First-principles data

Al2InScN4 (P-4m2, #115) ((100) biaxial strain, ε = +1.2%) was studied in r2SCAN meta-GGA, where its lowest optical phonon at the zone centre (negative if imaginary) equals 119.1 cm⁻¹, its mean lattice thermal conductivity at 300 K equals 62.89 W/(m K), its lattice thermal conductivity across the c axis at 300 K equals 81.20 W/(m K), its lattice thermal conductivity along the c axis at 300 K equals 26.27 W/(m K) and its mean lattice thermal conductivity at 300 K with a single isotope of each element equals 63.11 W/(m K).
Al3RhRu3Ti (Amm2, #38) was studied in MACE-MPA-0 (machine-learned potential), where its bulk modulus equals 211 GPa.